First-principles data

[r2SCAN meta-GGA] Si in Fd-3m, Al on Si's site at the 90° Shockley partial, Burgers vector 1/6⟨112⟩, line along ⟨110⟩, glide plane (111), core structure: glide set, with the double-period reconstruction, one defect per 15.4 Å of line (remark: this method missed its lab check): segregation energy to the dislocation for charge state -1, sign chosen so that positive means attraction = 0.49 eV
[r2SCAN meta-GGA] SiC in P63mc, interstitial Ni at the Si core of the basal 30° Shockley partial, 4H polytype, Burgers vector 1/3⟨1-100⟩, line along ⟨11-20⟩, glide plane (0001), core structure: glide set, with its core atoms paired along the line, one defect per 12.3 Å of line (remark: this method missed its lab check in Si): Eb to the dislocation (Eb > 0 attractive), EF − E_VBM = 0.44 eV = 1.69 eV, Eb to the dislocation (Eb > 0 attractive), EF − E_VBM = 2.44 eV = 1.12 eV
[RPBE on PBEsol geometries] W in Im-3m, Sn on W's site at the 1/2⟨111⟩ 71° mixed dislocation, Burgers vector 1/2⟨111⟩, line along ⟨111⟩, glide plane (110), one defect per 8.2 Å of line (remark: the same calculation in r2SCAN missed its lab check): binding energy to the dislocation (positive = attractive) = 1.29 eV
[DFT (PBEsol)] iridium in Fm-3m, tantalum replacing iridium at the pure edge (1/2)⟨110⟩ dislocation, b = 1/2⟨110⟩, line direction ⟨112⟩, slip plane (111), defect spacing of 9.4 Å along the line (remark: the same calculation in r2SCAN missed its lab check in other metals): binding energy to the dislocation (positive = attractive) = 0.64 eV
[RPBE on PBEsol geometries] aluminum in Fm-3m, germanium replacing aluminum at the pure edge (1/2)⟨110⟩ dislocation, b = 1/2⟨110⟩, line direction ⟨112⟩, slip plane (111), defect spacing of 9.8 Å along the line (remark: the same calculation in r2SCAN missed its lab check): binding energy to the dislocation (positive = attractive) = 0.15 eV
[RPBE on PBEsol geometries] ruthenium metal in P63/mmc, ruthenium interstitial at an ⟨a⟩ edge dislocation with {10-10} glide plane, b = 1/3⟨11-20⟩, line direction [0001], slip plane (1-100), one defect per 8.5 Å of dislocation line (remark: the same calculation in r2SCAN missed its lab check in other metals; may not be converged with the cell's size): binding energy to the dislocation (positive = attractive) = 7.77 eV
[DFT (PBEsol)] molybdenum in Im-3m, Cu substituting for Mo at a ⟨100⟩ edge dislocation, Burgers vector b = ⟨100⟩, ξ = ⟨011⟩, glide on (011), linear defect density of 1 per 8.9 Å (remark: the same calculation in r2SCAN missed its lab check in other metals): binding energy to the dislocation (positive = attractive) = 1.66 eV
[dielectric-dependent r2SCAN hybrid on r2SCAN geometries] gallium(III) nitride in P63mc, substitutional Ge on the Ga site at a pure-edge threading dislocation (b = a), Burgers vector 1/3⟨11-20⟩, line along [0001], glide plane (1-100), core structure: 5/7 ring, one defect per 10.4 Å of line (remark: the same calculation in r2SCAN missed its lab check in Si): segregation energy to the dislocation for charge state +1, sign chosen so that positive means attraction = 0.86 eV
[r2SCAN meta-GGA] GaAs in F-43m, S on As's site at the As core of the perfect 60° dislocation, Burgers vector 1/2⟨110⟩, line along ⟨110⟩, glide plane (111), core structure: glide set, with a 5/7 ring and a single period, one defect per 16.0 Å of line (remark: this method missed its lab check in Si; includes the potential of a charged line, which depends on the cell): Eb to the dislocation (Eb > 0 attractive), EF − E_VBM = 0.16 eV = 0.58 eV, Eb to the dislocation (Eb > 0 attractive), EF − E_VBM = 0.72 eV = 0.59 eV
[DFT (PBEsol)] niobium metal in Im-3m, substitutional Ag (Nb site) at the 1/2⟨111⟩ dislocation of screw character, b = 1/2⟨111⟩, line direction ⟨111⟩, defect spacing of 8.5 Å along the line (remark: the same calculation in r2SCAN missed its lab check in other metals; only the best place tried, as it's hardly bound or is repelled): binding energy to the dislocation (positive = attractive) = -0.09 eV
[HSE06 on r2SCAN geometries] aluminum nitride in P63mc, single Al vacancy at a mixed ⟨c+a⟩ TD, b = 1/3⟨11-23⟩, line direction [0001], slip plane (1-100), lowest-energy core found, one defect every 10.0 Å along the line (remark: the same calculation in r2SCAN missed its lab check in Si; the core shifts or is rebuilt, so it depends on the defects' spacing; may not be converged with the cell's size): Eb to the dislocation (Eb > 0 attractive), EF − E_VBM = 1.35 eV = 7.03 eV, Eb to the dislocation (Eb > 0 attractive), EF − E_VBM = 4.15 eV = 4.49 eV
[r2SCAN meta-GGA] germanium in Fd-3m, Cu interstitial at the Lomer dislocation, Burgers vector 1/2⟨110⟩, line along ⟨110⟩, glide plane (001), core structure: 5/7 ring, one defect per 16.1 Å of line (remark: this method missed its lab check in Si; the clean dislocation would itself be charged; the crystal between the cell's cores is strongly sheared): segregation energy to the dislocation for charge state +1, sign chosen so that positive means attraction = 0.42 eV
[HSE06 on r2SCAN geometries] GaP in F-43m, Ge on P's site at the perfect screw dislocation, Burgers vector 1/2⟨110⟩, line along ⟨110⟩, core structure: glide set, reconstructed with a double period, one defect per 15.4 Å of line (remark: the same calculation in r2SCAN missed its lab check in Si): segregation energy to the dislocation for charge state -1, sign chosen so that positive means attraction = 0.73 eV
[RPBE on PBEsol geometries] gold in Fm-3m, substitutional Nb on the Au site at the 1/2⟨110⟩ 60° dislocation, b = 1/2⟨110⟩, line direction ⟨110⟩, slip plane (111), defect spacing of 8.7 Å along the line (remark: the same calculation in r2SCAN missed its lab check in other metals; only the best place tried, as it's hardly bound or is repelled): binding energy to the dislocation (positive = attractive) = -0.07 eV
[DFT (PBEsol)] Ta in Im-3m, Ru on Ta's site at the 1/2⟨111⟩ screw dislocation, Burgers vector 1/2⟨111⟩, line along ⟨111⟩, one defect per 8.5 Å of line (remark: the same calculation in r2SCAN missed its lab check; only the best place tried, as it's hardly bound or is repelled): binding energy to the dislocation (positive = attractive) = -0.04 eV